We ran r2SCAN on the crystalline Ir3Be–amorphous HfO2 interface, interfacial oxygen 7 nm⁻² (remark: a learned potential made the glass; this method failed its lab check) and found that its effective work function is 5.510 eV.
We ran r2SCAN on crystalline Nb3YC4 on amorphous HfSiO4 with 7 O/nm² between them (remark: a learned potential made the glass; this method failed its lab check) and found that its effective work function is 3.996 eV.
When the Ir3Co–amorphous SiO2 interface is calculated with r2SCAN (remark: a learned potential made the glass), the effective work function is 4.878 eV, the electrode work function (WF) after interface cleavage is 5.166 eV and the ideal work of separation with unrelaxed surfaces is 0.662 J/m².
When the PbPt–amorphous HfSiO4 interface is calculated with r2SCAN (remark: a learned potential made the glass; this method failed a lab check: effective work function on HfO₂), the effective work function is 4.384 eV.
We ran r2SCAN on the largely disordered Be3Al–amorphous HfSiO4 interface, interfacial oxygen 2 nm⁻² (remark: a learned potential made the glass; this method failed its lab check) and found that its effective work function is 4.052 eV.
We ran r2SCAN on the crystalline Cr3Hf–amorphous HfO2 interface, interfacial oxygen 2 nm⁻² (remark: a learned potential made the glass; this method failed its lab check) and found that its effective work function is 3.876 eV.
When the crystalline MoNb–amorphous ZrO2 interface is calculated with r2SCAN (remark: a learned potential made the glass; this method failed its lab check), the effective work function is 3.785 eV.
We ran r2SCAN on the largely disordered CdCu–amorphous HfO2 interface (remark: a learned potential made the glass; this method failed its lab check) and found that its effective work function is 3.985 eV.
When the largely disordered Hf3Ba–amorphous Al2O3 interface is calculated with r2SCAN (remark: a learned potential made the glass; this method failed its lab check), the effective work function is 2.913 eV.
We ran r2SCAN on the LaMg–amorphous ZrO2 interface (remark: a learned potential made the glass; this method failed a lab check: effective work function on HfO₂) and found that its effective work function is 3.570 eV.
We ran r2SCAN on the Ir3Ag–amorphous SiO2 interface (remark: a learned potential made the glass) and found that its effective work function is 4.181 eV, its electrode work function (WF) after interface cleavage is 4.201 eV and its ideal work of separation with unrelaxed surfaces is 0.577 J/m².
When the largely disordered Zr3Cr–amorphous HfSiO4 interface, interfacial oxygen 7 nm⁻² is calculated with r2SCAN (remark: a learned potential made the glass; this method failed its lab check), the effective work function is 3.982 eV.